DFT results

rhombohedral MoB2(10-11)/fcc Cu(100) interface by r2SCAN+rVV10 => separation work 4.09 J m-2, shortest distance across the interface 2.00 Å, Φ(film) − Φ(substrate) 0.500 eV
rhombohedral AlF3(01-12)/orthorhombic Ge2ON2(010) interface by r2SCAN+rVV10 => separation work 1.46 J m-2, shortest distance across the interface 1.79 Å, interface dipole 2.08 eV